DFT results

A nearest-neighbor Ti_Zr–C_O pair in monoclinic ZrO2 (space group P21/c, monoclinic) (charge +2, at a 3-fold site of O, C1 symmetry) was studied in PBEsol at r2SCAN's lattice, where its average distance between the defect C atom and 2 neighboring O atoms equals 1.468 angstrom.
Within HSE06 at r2SCAN's lattice, C on Al's site next to interstitial O in alpha-Al2O3 (space group R-3c) (charge -3, C1 symmetry) is found to have an average distance between the defect C atom and 2 neighboring O atoms of 1.251 angstrom and a length of the shortest O–C bond at the defect center of 1.235 angstrom.
Within PBEsol at r2SCAN's lattice, a nearest-neighbor Mg_Hf–C_O pair in monoclinic HfO2 (space group P21/c, monoclinic) (charge +2, at a 3-fold site of O, C1 symmetry) is found to have an average distance between the defect C atom and 2 neighboring O atoms of 1.327 angstrom.